Relaxed structures from a DFT study of these cases:
- an O vacancy with added N near the interface of monoclinic HfO2(001) on amorphous SiO2
- an O vacancy near the interface of monoclinic HfO2(001) on amorphous SiO2

They can include metastable forms and reference structures, such as a clean host or a free molecule. Learned potentials proposed many of the starting structures, and made any amorphous part.

A periodic cell (Hf50NO177Si39, charge +1), relaxed in r2SCAN:
267
Lattice="11.4649 0 0 0.1224 11.5557 0 0 0 26.6217" pbc="T T T"
O 0.531 4.082 0.034
O 10.481 1.842 0.086
O 2.875 8.643 0.079
O 7.936 8.855 0.113
O 3.439 11.318 0.083
O 1.167 6.733 0.196
O 6.123 4.162 0.289
O 2.768 2.292 0.502
O 9.655 5.291 0.546
O 0.584 9.313 0.497
O 7.443 0.265 0.606
O 5.457 7.017 0.743
Hf 5.672 11.409 0.667
Hf 3.546 6.784 0.932
Hf 9.992 9.023 0.965
Hf 0.77 2.239 1.201
Hf 7.739 4.503 1.214
Hf 9.114 0.797 1.382
Hf 4.707 3.193 1.372
Hf 2.398 10.101 1.534
Hf 0.129 5.587 1.569
O 3.597 4.903 1.743
Hf 6.819 7.998 1.666
O 1.18 0.318 1.765
O 8.295 2.7 1.795
O 5.848 9.739 1.886
O 10.63 7.363 1.999
O 5.465 1.454 2.362
O 7.742 6.172 2.448
O 10.121 10.701 2.39
O 0.906 3.778 2.528
O 3.283 8.363 2.558
O 10.805 1.756 2.728
O 8.609 8.677 2.72
O 6.288 4.034 2.81
O 1.669 6.283 2.814
O 3.845 10.974 2.776
O 3.535 2.859 3.228
O 10.327 5.126 3.233
O 8.129 0.565 3.271
O 1.236 9.742 3.261
O 5.881 7.588 3.486
Hf 0.207 0.01 3.635
Hf 7.133 2.302 3.667
Hf 2.614 4.628 3.679
Hf 9.49 6.976 3.698
Hf 4.829 9.358 3.733
Hf 3.97 1.06 4.017
Hf 10.852 3.361 4.133
Hf 1.764 7.942 4.109
Hf 8.664 10.312 4.079
Hf 6.313 5.697 4.152
O 1.931 0.796 4.402
O 8.847 3.039 4.501
O 4.314 5.404 4.465
O 6.651 10.03 4.458
O 11.22 7.568 4.561
O 5.861 1.322 5.035
O 10.54 10.557 5.035
O 1.299 3.643 5.087
O 8.21 5.935 5.105
O 3.639 8.254 5.151
O 11.142 1.475 5.333
O 6.589 3.788 5.379
O 2.053 6.086 5.402
O 8.941 8.396 5.375
O 4.369 10.728 5.35
O 3.591 2.051 5.907
O 10.489 4.397 5.946
O 1.359 8.983 5.915
O 8.276 11.316 5.92
O 5.948 6.608 6.044
Hf 1.587 1.746 6.267
Hf 8.474 4.066 6.324
Hf 3.92 6.377 6.35
Hf 10.845 8.635 6.327
Hf 6.282 10.957 6.285
Hf 9.901 0.425 6.691
Hf 5.316 2.751 6.702
Hf 3.098 9.663 6.728
Hf 0.764 5.074 6.755
Hf 7.685 7.362 6.774
O 2.124 11.453 7.038
O 8.983 2.253 7.145
O 4.364 4.542 7.12
O 6.714 9.137 7.123
O 11.309 6.871 7.231
O 10.878 10.295 7.631
O 6.219 1.053 7.663
O 1.645 3.371 7.691
O 8.562 5.669 7.754
O 3.994 7.973 7.761
O 4.784 10.525 7.941
O 0.095 1.3 7.952
O 7.015 3.632 7.984
O 2.44 5.943 8.017
O 9.339 8.205 8.043
O 8.809 0.083 8.519
O 2.002 9.312 8.508
O 4.286 2.435 8.56
O 11.126 4.71 8.6
O 6.651 7.045 8.684
Hf 7.912 1.884 8.896
Hf 3.327 4.24 8.926
Hf 1.078 11.114 8.863
Hf 10.229 6.529 9.046
Hf 5.628 8.804 8.966
Hf 4.759 0.585 9.262
Hf 0.131 2.909 9.336
Hf 9.338 9.84 9.343
Hf 7.104 5.213 9.397
Hf 2.494 7.56 9.442
O 2.738 0.268 9.64
O 5.101 4.897 9.842
O 7.342 9.545 9.767
O 9.635 2.422 9.898
O 0.524 7.087 9.925
O 11.23 10.112 10.168
O 6.622 0.824 10.272
O 2.007 3.225 10.253
O 8.97 5.362 10.356
O 4.41 7.692 10.376
O 7.319 3.309 10.531
O 0.468 1.007 10.561
O 2.824 5.609 10.597
O 5.03 10.223 10.572
O 9.669 7.893 10.762
O 4.381 1.566 11.096
O 2.062 8.88 11.098
O 8.971 10.912 11.157
Hf 2.395 1.407 11.326
O 11.272 3.885 11.251
Hf 9.233 3.706 11.538
O 6.743 6.145 11.518
Hf 4.732 5.96 11.556
Hf 7.009 10.45 11.634
Hf 0.095 8.204 11.712
Hf 6.213 2.185 11.834
Hf 10.757 11.457 11.792
Hf 1.56 4.652 12.026
Hf 3.644 9.655 12.016
Hf 8.398 7.06 12.435
O 5.088 3.834 12.487
O 7.507 8.792 12.463
O 1.479 6.87 12.563
N 2.605 11.37 12.607
O 11.082 9.81 12.722
O 2.587 2.966 12.802
O 7.267 0.625 12.903
O 9.83 1.413 12.979
O 7.816 2.97 12.993
O 1.113 0.286 13.12
O 9.374 4.977 13.072
O 3.907 7.924 13.052
O 5.337 10.634 13.052
O 3.39 5.483 13.202
O 10.501 7.098 13.234
Si 4.041 3.134 13.541
Si 2.736 6.922 13.593
O 4.803 1.631 13.675
Si 8.378 1.593 13.675
O 0.493 4.799 13.66
Si 10.598 5.591 13.966
Si 5.015 0.084 14.305
O 1.682 9.586 14.331
O 8.081 6.9 14.403
Si 0.936 11.034 14.552
O 3.898 3.611 15.034
O 10.857 10.928 15.021
O 2.294 7.22 15.134
O 3.976 10.99 15.188
O 8.248 1.643 15.293
O 6.187 0.214 15.387
O 10.404 5.347 15.558
O 8.996 9.081 15.556
Si 1.658 8.615 15.659
O 1.544 0.204 15.806
Si 8.255 7.639 15.812
Si 10.376 9.733 16.041
O 0.096 8.604 16.061
Si 6.922 1.366 16.238
O 6.009 2.712 16.376
Si 2.962 10.981 16.429
Si 4.614 3.553 16.476
O 6.803 7.836 16.459
O 2.537 9.434 16.758
O 4.817 5.102 16.854
O 9.09 6.897 17.015
Si 10.292 5.821 17.105
O 3.534 2.845 17.434
O 10.231 10.375 17.491
O 0.229 6.493 17.561
O 3.411 0.205 17.7
O 7.21 0.779 17.713
O 4.607 7.671 17.687
Si 6.105 8.307 17.822
O 6.314 9.901 17.874
Si 4.25 6.112 17.989
O 2.672 5.94 18.181
O 10.032 4.683 18.268
Si 3.085 1.644 18.401
O 1.508 1.692 18.71
Si 7.033 11.078 18.726
Si 1.246 6.335 18.804
Si 10.067 10.586 19.078
O 6.688 7.715 19.227
O 5.032 5.657 19.323
O 8.47 10.673 19.377
O 10.744 0.368 19.475
O 1.364 7.716 19.614
O 3.995 1.761 19.712
Si 10.732 4.378 19.738
O 0.679 5.174 19.77
Si 0.393 1.461 19.873
O 10.767 9.361 19.878
O 5.949 11.39 19.876
O 11.03 2.827 20.018
Si 6.194 6.45 20.108
O 7.444 5.481 20.369
O 1.826 10.133 20.449
Si 0.745 8.914 20.481
Si 4.831 0.797 20.702
O 9.836 4.862 20.997
O 1.196 1.003 21.224
O 5.857 1.713 21.532
O 5.517 6.843 21.537
Si 8.363 5.011 21.612
Si 2.208 11.235 21.595
O 3.811 11.55 21.561
O 5.248 4.202 21.984
O 0.55 8.476 22.033
O 7.772 3.585 22.175
Si 6.265 3.004 22.388
Si 5.048 5.698 22.584
O 8.312 6.165 22.772
O 1.723 10.594 23.026
O 3.545 5.826 23.093
Si 0.745 9.32 23.399
O 6.06 2.488 23.919
O 5.989 5.799 23.899
O 10.775 9.8 23.946
Si 7.376 6.579 24.046
O 10.119 0.692 24.312
O 1.679 4.714 24.336
O 7.099 8.146 24.282
O 11.239 2.977 24.395
Si 3.198 5.177 24.544
O 8.273 10.399 24.486
O 3.525 1.417 24.576
O 1.33 8.383 24.58
O 10.667 5.482 24.753
Si 9.801 10.757 24.788
Si 4.793 2.43 24.896
O 4.1 3.878 24.928
Si 0.314 4.357 25.046
Si 11.083 1.606 25.186
Si 7.266 9.411 25.293
O 8.107 6.011 25.389
O 1.115 1.06 25.66
O 3.444 6.221 25.698
O 5.932 10.198 25.712
Si 9.672 6.204 25.794
Si 2.749 1.086 25.964
O 10.126 7.717 26.003
Si 1.376 8.213 26.179
O 5.199 1.826 26.368
O 9.967 10.768 26.41

A periodic cell (Hf50NO177Si39, charge +1), relaxed in r2SCAN:
267
Lattice="11.4649 0 0 0.1224 11.5557 0 0 0 26.6217" pbc="T T T"
O 0.53 4.082 0.042
O 10.483 1.839 0.098
O 2.871 8.642 0.075
O 7.932 8.853 0.119
O 3.435 11.318 0.084
O 1.163 6.735 0.197
O 6.124 4.162 0.299
O 2.767 2.292 0.504
O 9.647 5.292 0.546
O 0.58 9.312 0.49
O 7.437 0.261 0.619
O 5.456 7.013 0.743
Hf 5.664 11.405 0.678
Hf 3.544 6.782 0.93
Hf 9.99 9.019 0.968
Hf 0.772 2.235 1.21
Hf 7.74 4.496 1.224
Hf 9.111 0.79 1.389
Hf 4.704 3.19 1.377
Hf 2.391 10.095 1.533
Hf 0.128 5.584 1.573
Hf 6.817 7.99 1.67
O 1.182 0.315 1.779
O 8.293 2.693 1.806
O 3.596 4.903 1.751
O 5.844 9.727 1.888
O 10.631 7.36 2.008
O 5.46 1.452 2.37
O 10.118 10.693 2.398
O 0.901 3.774 2.536
O 7.741 6.164 2.458
O 3.276 8.356 2.558
O 10.805 1.747 2.74
O 8.606 8.668 2.724
O 6.284 4.024 2.819
O 1.662 6.275 2.828
O 3.843 10.966 2.771
O 3.512 2.842 3.222
O 10.324 5.117 3.239
O 8.125 0.557 3.277
O 1.225 9.728 3.259
O 5.874 7.574 3.49
Hf 0.32 11.552 3.646
Hf 7.128 2.292 3.673
Hf 2.608 4.617 3.687
Hf 9.492 6.968 3.703
Hf 4.822 9.345 3.734
Hf 3.959 1.049 4.018
Hf 10.849 3.351 4.143
Hf 1.761 7.936 4.119
Hf 8.655 10.303 4.084
Hf 6.311 5.686 4.159
O 1.926 0.75 4.438
O 8.844 3.027 4.509
O 4.313 5.381 4.477
O 6.642 10.024 4.455
O 11.223 7.551 4.579
O 5.85 1.302 5.041
O 10.531 10.545 5.047
O 1.297 3.628 5.098
O 8.21 5.918 5.113
O 3.634 8.238 5.156
O 11.14 1.461 5.346
O 4.354 10.713 5.344
O 6.582 3.764 5.388
O 2.054 6.074 5.42
O 8.944 8.38 5.374
O 3.581 2.05 5.895
O 1.354 9.006 5.918
O 8.264 11.309 5.918
O 10.486 4.378 5.963
O 5.949 6.588 6.05
Hf 1.584 1.729 6.283
Hf 8.467 4.035 6.337
Hf 10.843 8.624 6.339
Hf 6.267 10.962 6.279
Hf 3.925 6.348 6.36
Hf 9.885 0.409 6.706
Hf 5.303 2.724 6.711
Hf 3.102 9.649 6.74
Hf 0.758 5.061 6.768
Hf 7.704 7.331 6.77
O 4.345 4.506 7.138
O 6.73 9.127 7.097
O 2.196 11.475 7.14
O 8.961 2.229 7.155
O 11.329 6.867 7.252
O 6.191 1.037 7.68
O 1.631 3.356 7.711
O 10.883 10.282 7.65
O 8.577 5.641 7.764
O 3.993 7.953 7.756
O 4.774 10.519 7.916
O 0.089 1.273 7.952
O 7 3.609 7.992
O 2.447 5.916 8.044
O 9.342 8.189 8.035
O 8.786 0.06 8.517
O 1.987 9.272 8.528
O 4.214 2.369 8.551
O 11.139 4.705 8.618
O 6.663 7.016 8.664
Hf 7.861 1.85 8.912
Hf 3.318 4.188 8.944
Hf 5.688 8.796 8.895
Hf 1.068 11.089 8.896
Hf 10.226 6.514 9.064
Hf 4.683 0.542 9.317
Hf 0.077 2.878 9.329
Hf 7.114 5.187 9.404
Hf 2.478 7.527 9.424
Hf 9.351 9.827 9.369
O 5.097 4.906 9.79
O 7.388 9.49 9.782
O 2.695 0.057 9.924
O 9.588 2.428 9.868
O 0.56 7.05 9.947
O 11.245 10.106 10.201
O 6.529 0.807 10.29
O 1.977 3.086 10.29
O 8.96 5.333 10.384
O 4.4 7.743 10.382
O 5.118 10.159 10.428
O 0.409 1.005 10.532
O 7.266 3.266 10.554
O 2.834 5.528 10.633
O 9.736 7.857 10.717
O 4.242 1.623 11.097
O 8.971 10.967 11.136
O 11.222 3.842 11.243
O 2.096 8.874 11.197
Hf 2.255 1.39 11.447
O 6.726 6.175 11.485
Hf 9.163 3.619 11.582
Hf 4.756 5.867 11.579
Hf 0.118 8.184 11.731
Hf 7.004 10.438 11.658
Hf 3.928 9.294 11.83
Hf 10.742 11.475 11.828
Hf 6.085 2.135 11.871
Hf 1.46 4.61 12.004
O 5.053 3.943 12.437
Hf 8.435 7.035 12.414
O 7.814 8.826 12.417
O 1.502 6.778 12.571
O 11.08 9.792 12.705
O 2.516 2.973 12.822
N 4.969 11.049 12.777
O 7.252 0.61 12.921
O 9.728 1.585 12.851
O 4.028 7.515 12.916
O 1.056 0.476 13.018
O 7.654 2.998 13.033
O 9.352 4.906 13.099
O 5.547 9.707 13.104
O 10.518 7.032 13.201
O 3.286 5.24 13.336
Si 3.916 3.461 13.558
Si 2.745 6.768 13.604
Si 8.312 1.641 13.661
O 4.75 1.888 13.652
O 0.464 4.739 13.681
Si 10.572 5.54 13.976
O 1.781 9.783 14.206
Si 4.883 0.36 14.276
O 8.097 6.905 14.391
Si 0.941 11.215 14.413
O 10.845 11.004 14.878
O 3.836 3.626 15.132
O 2.378 7.357 15.061
O 3.831 11.309 15.143
O 6.091 0.34 15.331
O 8.247 1.649 15.283
Si 1.718 8.777 15.513
O 9.023 9.116 15.51
O 10.393 5.35 15.571
O 1.41 0.335 15.781
Si 8.264 7.684 15.78
O 0.152 8.687 15.877
Si 10.414 9.803 15.919
Si 6.899 1.428 16.212
O 6.043 2.807 16.376
O 6.812 7.895 16.431
Si 2.853 11.166 16.404
Si 4.646 3.634 16.515
O 2.543 9.58 16.663
O 4.857 5.199 16.83
O 9.082 6.942 16.996
Si 10.275 5.862 17.105
O 10.321 10.417 17.395
O 3.618 2.974 17.556
O 0.198 6.569 17.551
O 3.323 0.327 17.699
O 7.175 0.819 17.676
O 4.601 7.741 17.665
Si 6.109 8.351 17.797
O 6.315 9.943 17.859
Si 4.239 6.183 17.964
O 2.657 5.997 18.114
O 10.022 4.721 18.265
Si 3.096 1.754 18.455
Si 7.05 11.116 18.697
O 1.523 1.869 18.754
Si 1.238 6.375 18.771
Si 10.122 10.634 18.98
O 6.677 7.743 19.206
O 4.989 5.718 19.314
O 8.521 10.722 19.275
O 10.797 0.416 19.393
O 1.376 7.734 19.614
Si 10.726 4.416 19.732
O 0.685 5.194 19.727
O 4.013 1.773 19.763
O 10.798 9.412 19.809
Si 0.399 1.524 19.876
O 5.993 11.416 19.88
O 10.994 2.864 20.058
Si 6.175 6.484 20.094
O 7.418 5.502 20.353
O 1.847 10.151 20.441
Si 0.751 8.946 20.456
Si 4.86 0.796 20.723
O 9.829 4.929 20.98
O 1.202 1.017 21.213
O 5.508 6.859 21.534
O 5.881 1.708 21.565
Si 8.352 5.046 21.593
Si 2.219 11.25 21.589
O 3.829 11.546 21.57
O 5.251 4.207 21.978
O 0.524 8.517 22.009
O 7.778 3.615 22.165
Si 6.277 3.02 22.395
Si 5.045 5.705 22.575
O 8.298 6.198 22.755
O 1.721 10.61 23.019
O 3.542 5.822 23.089
Si 0.74 9.336 23.388
O 6.073 2.518 23.933
O 5.985 5.807 23.892
Si 7.369 6.591 24.039
O 10.774 9.811 23.954
O 10.11 0.699 24.325
O 1.68 4.709 24.341
O 7.086 8.155 24.287
O 11.235 2.979 24.404
Si 3.199 5.177 24.544
O 8.268 10.402 24.495
O 3.534 1.422 24.579
O 1.325 8.391 24.568
O 10.671 5.485 24.758
Si 9.796 10.762 24.797
Si 4.801 2.437 24.903
O 4.101 3.882 24.94
Si 0.315 4.358 25.053
Si 11.081 1.608 25.195
Si 7.26 9.415 25.301
O 8.108 6.015 25.375
O 1.115 1.06 25.663
O 3.439 6.226 25.694
O 5.927 10.201 25.72
Si 9.668 6.204 25.792
Si 2.751 1.087 25.963
O 10.122 7.716 26.008
Si 1.372 8.213 26.169
O 5.201 1.827 26.375
O 9.96 10.769 26.42

A periodic cell (Hf50NO177Si39, charge +1), relaxed in r2SCAN:
267
Lattice="11.4649 0 0 0.1224 11.5557 0 0 0 26.6217" pbc="T T T"
O 0.549 4.063 0.043
O 10.503 1.821 0.098
O 2.892 8.621 0.085
O 7.953 8.839 0.123
O 3.455 11.299 0.087
O 1.174 6.719 0.197
O 6.143 4.141 0.292
O 2.788 2.273 0.506
O 0.603 9.299 0.498
O 7.459 0.242 0.621
O 9.676 5.275 0.553
Hf 5.686 11.389 0.68
O 5.472 6.993 0.76
Hf 3.56 6.763 0.951
Hf 10.012 9.005 0.971
Hf 0.792 2.218 1.211
Hf 7.759 4.482 1.216
Hf 9.134 0.774 1.39
Hf 4.726 3.172 1.375
Hf 2.417 10.079 1.538
Hf 0.151 5.568 1.575
Hf 6.839 7.975 1.671
O 1.204 0.298 1.778
O 8.315 2.679 1.799
O 3.618 4.88 1.756
O 5.866 9.712 1.891
O 10.654 7.345 2.007
O 5.485 1.436 2.367
O 10.143 10.679 2.399
O 0.927 3.757 2.539
O 7.765 6.149 2.453
O 3.304 8.344 2.565
O 10.829 1.733 2.741
O 8.63 8.655 2.727
O 6.307 4.012 2.813
O 1.697 6.262 2.82
O 3.869 10.952 2.776
O 3.543 2.829 3.228
O 10.354 5.105 3.243
O 8.154 0.546 3.281
O 1.254 9.715 3.265
O 5.906 7.565 3.498
Hf 0.348 11.538 3.646
Hf 7.152 2.28 3.669
Hf 2.633 4.6 3.688
Hf 9.515 6.954 3.701
Hf 4.851 9.334 3.739
Hf 3.987 1.036 4.02
Hf 10.875 3.337 4.143
Hf 1.789 7.919 4.119
Hf 8.684 10.29 4.086
Hf 6.336 5.671 4.154
O 1.952 0.747 4.429
O 8.869 3.019 4.501
O 4.337 5.372 4.473
O 6.67 10.02 4.454
O 11.247 7.539 4.572
O 5.878 1.294 5.036
O 10.562 10.531 5.048
O 1.323 3.611 5.104
O 8.233 5.909 5.106
O 3.661 8.226 5.155
O 11.167 1.45 5.348
O 6.608 3.757 5.381
O 2.076 6.055 5.418
O 8.967 8.369 5.377
O 4.386 10.702 5.353
O 3.608 2.032 5.9
O 1.381 8.974 5.922
O 8.297 11.287 5.928
O 10.51 4.364 5.962
O 5.973 6.565 6.052
Hf 1.611 1.713 6.283
Hf 8.493 4.031 6.327
Hf 10.871 8.601 6.335
Hf 6.298 10.948 6.285
Hf 3.948 6.331 6.359
Hf 9.922 0.397 6.703
Hf 5.331 2.722 6.705
Hf 3.127 9.633 6.736
Hf 0.783 5.035 6.773
Hf 7.718 7.327 6.766
O 8.992 2.221 7.141
O 4.368 4.501 7.141
O 6.724 9.103 7.091
O 2.196 11.445 7.1
O 11.341 6.835 7.242
O 10.903 10.26 7.65
O 6.226 1.03 7.666
O 1.668 3.332 7.721
O 8.588 5.637 7.75
O 4.016 7.936 7.755
O 4.8 10.505 7.942
O 0.121 1.258 7.969
O 7.03 3.604 7.988
O 2.456 5.9 8.042
O 9.372 8.167 8.037
O 8.835 0.063 8.518
O 4.267 2.381 8.543
O 2.018 9.265 8.519
O 11.178 4.681 8.629
O 6.682 7.019 8.679
Hf 7.924 1.855 8.899
Hf 5.686 8.786 8.917
Hf 1.123 11.091 8.901
Hf 3.325 4.168 8.963
Hf 10.243 6.479 9.057
Hf 4.725 0.569 9.292
Hf 9.415 9.816 9.324
Hf 0.171 2.851 9.376
Hf 7.127 5.183 9.394
Hf 2.482 7.504 9.407
O 7.42 9.533 9.7
O 2.756 0.132 9.803
O 5.11 4.882 9.826
O 9.643 2.396 9.889
O 0.528 7.092 9.941
O 11.275 10.101 10.2
O 6.59 0.827 10.265
O 2.046 3.098 10.324
O 8.98 5.32 10.342
O 4.394 7.701 10.364
O 7.319 3.28 10.546
O 5.159 10.164 10.52
O 0.515 0.971 10.57
O 2.828 5.553 10.622
O 9.665 7.896 10.774
O 4.349 1.632 11.093
O 2.089 8.901 11.141
O 9.002 10.922 11.12
O 11.248 3.842 11.249
O 6.74 6.15 11.501
Hf 7.084 10.496 11.52
Hf 2.411 1.205 11.578
Hf 9.206 3.635 11.574
Hf 4.745 5.885 11.575
Hf 0.089 8.21 11.739
Hf 6.14 2.199 11.846
Hf 3.832 9.317 11.847
Hf 10.79 11.508 11.821
Hf 1.519 4.572 12.003
Hf 8.366 7.098 12.42
O 7.361 8.811 12.424
O 5.068 3.928 12.46
O 1.502 6.84 12.554
O 11.022 9.811 12.713
N 3.531 11.181 12.705
O 9.72 1.572 12.829
O 7.239 0.629 12.862
O 2.55 2.939 12.855
O 5.111 10.952 12.92
O 7.69 3.02 13.047
O 9.325 4.996 13.044
O 4.028 7.636 13.01
O 0.927 0.466 13.07
O 10.488 7.099 13.219
O 3.297 5.306 13.267
Si 8.311 1.635 13.644
Si 3.965 3.381 13.572
O 0.447 4.786 13.638
Si 2.727 6.81 13.606
O 4.754 1.834 13.72
Si 10.559 5.587 13.944
Si 4.832 0.289 14.333
O 1.672 9.71 14.267
O 8.058 6.968 14.381
Si 0.916 11.178 14.454
O 10.843 10.988 14.986
O 3.928 3.753 15.105
O 2.308 7.301 15.088
O 6.143 0.308 15.266
O 8.267 1.625 15.265
O 3.994 11.063 15.33
O 10.358 5.354 15.535
O 8.947 9.15 15.544
Si 1.611 8.7 15.555
O 1.523 0.318 15.74
Si 8.229 7.696 15.801
O 11.507 8.597 15.905
Si 10.367 9.772 15.973
Si 6.917 1.382 16.187
O 6.047 2.749 16.374
Si 4.658 3.585 16.526
O 6.775 7.857 16.456
Si 2.854 11.045 16.455
O 2.413 9.495 16.728
O 4.891 5.104 16.991
O 9.072 6.94 16.986
Si 10.257 5.846 17.078
O 3.565 2.822 17.423
O 0.191 6.524 17.532
O 10.29 10.347 17.462
O 7.194 0.762 17.646
O 4.572 7.693 17.685
O 3.246 0.205 17.788
Si 6.071 8.323 17.82
O 6.277 9.915 17.869
Si 4.216 6.143 18.038
O 2.633 5.946 18.132
O 9.994 4.704 18.239
Si 3.042 1.688 18.43
O 1.472 1.847 18.737
Si 7.024 11.092 18.693
Si 1.211 6.343 18.77
Si 10.079 10.595 19.036
O 6.648 7.737 19.233
O 8.474 10.686 19.314
O 10.75 0.387 19.419
O 4.911 5.76 19.439
O 1.334 7.711 19.603
O 3.973 1.796 19.728
Si 10.69 4.395 19.711
O 0.651 5.166 19.723
O 5.956 11.44 19.85
Si 0.356 1.503 19.869
O 10.754 9.385 19.882
O 10.947 2.841 20.038
Si 6.152 6.5 20.153
O 7.388 5.5 20.368
O 1.817 10.129 20.436
Si 0.73 8.915 20.472
Si 4.819 0.816 20.692
O 9.802 4.918 20.96
O 1.17 1.003 21.202
O 5.833 1.725 21.542
O 3.797 11.552 21.535
Si 8.335 5.027 21.593
O 5.547 6.889 21.615
Si 2.192 11.238 21.574
O 5.255 4.225 22.004
O 0.549 8.473 22.026
O 7.771 3.587 22.149
Si 6.264 3.014 22.389
Si 5.059 5.715 22.623
O 8.297 6.16 22.774
O 1.716 10.599 23.011
O 3.551 5.832 23.12
Si 0.753 9.315 23.393
O 6.079 2.492 23.922
O 5.993 5.788 23.946
O 10.783 9.782 23.954
Si 7.382 6.568 24.064
O 10.135 0.676 24.323
O 1.692 4.69 24.343
O 7.112 8.136 24.297
O 11.25 2.959 24.406
O 8.284 10.39 24.499
O 3.547 1.399 24.58
Si 3.208 5.158 24.561
O 1.35 8.384 24.578
O 10.685 5.467 24.761
Si 9.814 10.741 24.797
Si 4.813 2.415 24.9
O 4.11 3.859 24.94
Si 0.328 4.338 25.055
Si 11.101 1.587 25.196
Si 7.28 9.4 25.306
O 8.127 5.997 25.399
O 1.135 1.042 25.666
O 3.45 6.194 25.722
O 5.945 10.183 25.724
Si 9.691 6.189 25.801
Si 2.769 1.067 25.966
O 10.143 7.703 26.01
Si 1.393 8.199 26.177
O 5.22 1.807 26.372
O 9.982 10.751 26.42
